Simulation summary

1. beta-Ga2O3, S_O-V_O, lowest-energy structure taken separately for each charge: hybrid DFT (HSE06) (remark: not checked against measurements) shift of the defect formation energy on -1.5% hydrostatic volume change, q = +2, Fermi level pinned at the valence band maximum 262 meV, shift of the defect formation energy on +1.5% hydrostatic volume change, q = +2, Fermi level pinned at the valence band maximum -264 meV, change in defect formation energy at -2% biaxial strain in the (001) plane for charge state +2, with the Fermi level at the VBM 274 meV, change in defect formation energy at +2% biaxial strain in the (001) plane for charge state +2, with the Fermi level at the VBM -161 meV, formation energy relative to the unstrained crystal at -1% strain under [100] uniaxial stress, charge +2, Fermi energy at the valence band edge -17 meV, formation energy relative to the unstrained crystal at +1% strain under [100] uniaxial stress, charge +2, Fermi energy at the valence band edge 15 meV
2. monoclinic O2Zr, C_O-Nb_Zr, lowest-energy structure taken separately for each charge: hybrid DFT (HSE06) (remark: the supercell may bias an open shell's anisotropy; not checked against measurements) shift of the defect formation energy on -1.5% hydrostatic volume change, q = -2, Fermi level pinned at the valence band maximum 106 meV, shift of the defect formation energy on +1.5% hydrostatic volume change, q = -2, Fermi level pinned at the valence band maximum -60 meV, change in defect formation energy at -2% biaxial strain in the (001) plane for charge state -2, with the Fermi level at the VBM 325 meV, change in defect formation energy at +2% biaxial strain in the (001) plane for charge state -2, with the Fermi level at the VBM -205 meV, formation energy relative to the unstrained crystal at -1% strain under [100] uniaxial stress, charge -2, Fermi energy at the valence band edge 102 meV, formation energy relative to the unstrained crystal at +1% strain under [100] uniaxial stress, charge -2, Fermi energy at the valence band edge -96 meV
3. 4H-CSi, Ga_Si-P_Si, lowest-energy structure taken separately for each charge: hybrid DFT (HSE06) (remark: not checked against measurements) change in defect formation energy at -1.5% volumetric strain under hydrostatic deformation, charge state 0 35 meV, change in defect formation energy at +1.5% volumetric strain under hydrostatic deformation, charge state 0 -34 meV, ΔE_form (-2% biaxial strain, (001) plane, q = 0) 80 meV, ΔE_form (+2% biaxial strain, (001) plane, q = 0) -85 meV, strain-induced shift in formation energy for the lowest-energy defect orientation, uniaxial stress along [100], -1% strain, q = 0 15 meV, strain-induced shift in formation energy for the lowest-energy defect orientation, uniaxial stress along [100], +1% strain, q = 0 -19 meV
4. Si, Bi_Si-Se_Si, lowest-energy structure taken separately for each charge: hybrid DFT (HSE06) change in defect formation energy at -1.5% volumetric strain under hydrostatic deformation, charge state 0 158 meV, change in defect formation energy at +1.5% volumetric strain under hydrostatic deformation, charge state 0 -158 meV, strain-induced change in formation energy of the defect in charge state 0, most favourable orientation, (001) biaxial strain of -2% 186 meV, strain-induced change in formation energy of the defect in charge state 0, most favourable orientation, (001) biaxial strain of +2% -345 meV, strain-induced shift in formation energy for the lowest-energy defect orientation, uniaxial stress along [110], -1% strain, q = 0 25 meV, strain-induced shift in formation energy for the lowest-energy defect orientation, uniaxial stress along [110], +1% strain, q = 0 -94 meV
5. alpha-Al2O3, Hf_Al-V_O, lowest-energy structure taken separately for each charge: hybrid DFT (HSE06) (remark: not checked against measurements) shift of the defect formation energy on -1.5% hydrostatic volume change, q = +1, Fermi level pinned at the valence band maximum 156 meV, shift of the defect formation energy on +1.5% hydrostatic volume change, q = +1, Fermi level pinned at the valence band maximum -159 meV, change in defect formation energy at -2% biaxial strain in the (001) plane for charge state +1, with the Fermi level at the VBM 465 meV, change in defect formation energy at +2% biaxial strain in the (001) plane for charge state +1, with the Fermi level at the VBM -268 meV, formation enthalpy change of the defect in charge state +1 with uniaxial loading along [100] to -1% strain, preferred orientation, Fermi energy at the valence-band edge 77 meV, formation enthalpy change of the defect in charge state +1 with uniaxial loading along [100] to +1% strain, preferred orientation, Fermi energy at the valence-band edge -51 meV
6. Si2N2O in Cmc21, N on O's site next to interstitial H, in its lowest form at each charge: hybrid DFT (HSE06) (remark: the supercell may bias an open shell's anisotropy; not checked against measurements) shift of the defect formation energy on -1.5% hydrostatic volume change, q = +1, Fermi level pinned at the valence band maximum -16 meV, shift of the defect formation energy on +1.5% hydrostatic volume change, q = +1, Fermi level pinned at the valence band maximum 2 meV, change in defect formation energy at -2% biaxial strain in the (001) plane for charge state +1, with the Fermi level at the VBM -91 meV, formation energy relative to the unstrained crystal at -1% strain under [100] uniaxial stress, charge +1, Fermi energy at the valence band edge -14 meV
7. low quartz (O2Si), Zr_Si-V_Si, lowest-energy structure taken separately for each charge: hybrid DFT (HSE06) (remark: not checked against measurements) change in defect formation energy at -1.5% volumetric strain under hydrostatic deformation, charge state 0 9 meV, change in defect formation energy at +1.5% volumetric strain under hydrostatic deformation, charge state 0 -10 meV, ΔE_form (-2% biaxial strain, (001) plane, q = 0) 109 meV, ΔE_form (+2% biaxial strain, (001) plane, q = 0) -143 meV, strain-induced shift in formation energy for the lowest-energy defect orientation, uniaxial stress along [100], -1% strain, q = 0 13 meV, strain-induced shift in formation energy for the lowest-energy defect orientation, uniaxial stress along [100], +1% strain, q = 0 -61 meV
8. SeZn, Ge_Zn defect, lowest-energy structure taken separately for each charge: hybrid DFT (HSE06) (remark: not checked against measurements) shift of the defect formation energy on -1.5% hydrostatic volume change, q = +1, Fermi level pinned at the valence band maximum 69 meV, shift of the defect formation energy on +1.5% hydrostatic volume change, q = +1, Fermi level pinned at the valence band maximum -67 meV, change in defect formation energy at -2% biaxial strain in the (001) plane for charge state +1, with the Fermi level at the VBM 133 meV, change in defect formation energy at +2% biaxial strain in the (001) plane for charge state +1, with the Fermi level at the VBM 18 meV, formation energy relative to the unstrained crystal at -1% strain under [110] uniaxial stress, charge +1, Fermi energy at the valence band edge 63 meV, formation energy relative to the unstrained crystal at +1% strain under [110] uniaxial stress, charge +1, Fermi energy at the valence band edge 4 meV
9. cubic O3Y2, Al_Y-F_O, lowest-energy structure taken separately for each charge: hybrid DFT (HSE06) (remark: not checked against measurements) shift of the defect formation energy on -1.5% hydrostatic volume change, q = +1, Fermi level pinned at the valence band maximum -184 meV, shift of the defect formation energy on +1.5% hydrostatic volume change, q = +1, Fermi level pinned at the valence band maximum 169 meV, formation energy shift for q = +1 at E_F = E_V under -2% in-plane biaxial strain on (001), energetically preferred orientation -254 meV, formation energy shift for q = +1 at E_F = E_V under +2% in-plane biaxial strain on (001), energetically preferred orientation 227 meV, formation enthalpy change of the defect in charge state +1 with uniaxial loading along [110] to -1% strain, preferred orientation, Fermi energy at the valence-band edge -57 meV, formation enthalpy change of the defect in charge state +1 with uniaxial loading along [110] to +1% strain, preferred orientation, Fermi energy at the valence-band edge 26 meV
10. CuAu-I ordered In0.5Ga0.5As, Sn_In-V_In, ordered alloy, lowest-energy configuration for each charge state: hybrid DFT (HSE06) (remark: not checked against measurements) shift of the defect formation energy on -1.5% hydrostatic volume change, q = -1, Fermi level pinned at the valence band maximum -174 meV, shift of the defect formation energy on +1.5% hydrostatic volume change, q = -1, Fermi level pinned at the valence band maximum 151 meV, change in defect formation energy at -2% biaxial strain in the (001) plane for charge state -1, with the Fermi level at the VBM -466 meV, formation enthalpy change of the defect in charge state -1 with uniaxial loading along the tetragonal-cell [100] direction to -1% strain, preferred orientation, Fermi energy at the valence-band edge -189 meV, formation enthalpy change of the defect in charge state -1 with uniaxial loading along the tetragonal-cell [100] direction to +1% strain, preferred orientation, Fermi energy at the valence-band edge 18 meV
11. monoclinic HfO2 in P21/c, Ca on Hf's site next to interstitial Cu, in its lowest form at each charge: hybrid DFT (HSE06) (remark: not checked against measurements) shift of the defect formation energy on -1.5% hydrostatic volume change, q = +1, Fermi level pinned at the valence band maximum 229 meV, shift of the defect formation energy on +1.5% hydrostatic volume change, q = +1, Fermi level pinned at the valence band maximum -240 meV, change in defect formation energy at -2% biaxial strain in the (001) plane for charge state +1, with the Fermi level at the VBM 435 meV, change in defect formation energy at +2% biaxial strain in the (001) plane for charge state +1, with the Fermi level at the VBM -457 meV, formation energy relative to the unstrained crystal at -1% strain under [100] uniaxial stress, charge +1, Fermi energy at the valence band edge 116 meV, formation energy relative to the unstrained crystal at +1% strain under [100] uniaxial stress, charge +1, Fermi energy at the valence band edge -124 meV
12. AlN, Hf_Al-V_N, lowest-energy structure taken separately for each charge: hybrid DFT (HSE06) (remark: not checked against measurements) change in defect formation energy at -1.5% volumetric strain under hydrostatic deformation, charge state 0 114 meV, change in defect formation energy at +1.5% volumetric strain under hydrostatic deformation, charge state 0 -118 meV, ΔE_form (-2% biaxial strain, (001) plane, q = 0) 262 meV, ΔE_form (+2% biaxial strain, (001) plane, q = 0) -312 meV, strain-induced shift in formation energy for the lowest-energy defect orientation, uniaxial stress along [100], -1% strain, q = 0 30 meV, strain-induced shift in formation energy for the lowest-energy defect orientation, uniaxial stress along [100], +1% strain, q = 0 -94 meV
13. OZn, Se_O defect, lowest-energy structure taken separately for each charge: hybrid DFT (HSE06) (remark: not checked against measurements) shift of the defect formation energy on -1.5% hydrostatic volume change, q = +2, Fermi level pinned at the valence band maximum 304 meV, shift of the defect formation energy on +1.5% hydrostatic volume change, q = +2, Fermi level pinned at the valence band maximum -301 meV, change in defect formation energy at -2% biaxial strain in the (001) plane for charge state +2, with the Fermi level at the VBM 542 meV, change in defect formation energy at +2% biaxial strain in the (001) plane for charge state +2, with the Fermi level at the VBM -584 meV, formation enthalpy change of the defect in charge state +2 with uniaxial loading along [100] to -1% strain, preferred orientation, Fermi energy at the valence-band edge 105 meV, formation enthalpy change of the defect in charge state +2 with uniaxial loading along [100] to +1% strain, preferred orientation, Fermi energy at the valence-band edge -62 meV
14. hafnon (HfO4Si), La_Hf-P_Si, lowest-energy structure taken separately for each charge: hybrid DFT (HSE06) (remark: not checked against measurements) change in defect formation energy at -1.5% volumetric strain under hydrostatic deformation, charge state 0 347 meV, change in defect formation energy at +1.5% volumetric strain under hydrostatic deformation, charge state 0 -341 meV, ΔE_form (-2% biaxial strain, (001) plane, q = 0) 748 meV, ΔE_form (+2% biaxial strain, (001) plane, q = 0) -698 meV, strain-induced shift in formation energy for the lowest-energy defect orientation, uniaxial stress along [100], -1% strain, q = 0 174 meV, strain-induced shift in formation energy for the lowest-energy defect orientation, uniaxial stress along [100], +1% strain, q = 0 -173 meV
15. Nb, Rh_Nb defect: DFT (PBEsol) (remark: this method makes the host too soft in shear; a doubtful electronic state; this method missed its lab check) ΔE^f (hydrostatic, ΔV/V_0 = -1.5%) -88 meV, ΔE^f (hydrostatic, ΔV/V_0 = +1.5%) 87 meV, strain-induced change in formation energy, (110) biaxial strain of -2% -51 meV, strain-induced change in formation energy, (110) biaxial strain of +2% 77 meV, ΔE_f at -1% strain under uniaxial stress along [100] -19 meV, ΔE_f at +1% strain under uniaxial stress along [100] 17 meV
16. MgO in Fm-3m, Re on Mg's site, in its lowest form at each charge: hybrid DFT (HSE06) (remark: the supercell may bias an open shell's anisotropy; not checked against measurements) change in defect formation energy at -1.5% volumetric strain under hydrostatic deformation, charge state 0 54 meV, change in defect formation energy at +1.5% volumetric strain under hydrostatic deformation, charge state 0 -49 meV, strain-induced change in formation energy of the defect in charge state 0, most favourable orientation, (001) biaxial strain of -2% 84 meV, strain-induced change in formation energy of the defect in charge state 0, most favourable orientation, (001) biaxial strain of +2% -86 meV, strain-induced shift in formation energy for the lowest-energy defect orientation, uniaxial stress along [110], -1% strain, q = 0 13 meV, strain-induced shift in formation energy for the lowest-energy defect orientation, uniaxial stress along [110], +1% strain, q = 0 -29 meV